Computed values

When atomic Cl adsorbed on amorphous SiO2 with 4.1 Si-CH3 per nm² (0.69/nm² coverage) is calculated with r2SCAN+rVV10 (remark: not checked against measurements; one small patch, and a learned potential made the glass; at best metastable, as a reacted form is lower in r2SCAN+rVV10), the adsorption energy, defined as E(adsorbate/surface) − E(surface) − E(free adsorbate) is -0.43 eV and the adsorption energy using one-half the total energy of free Cl2 as the zero is 0.88 eV.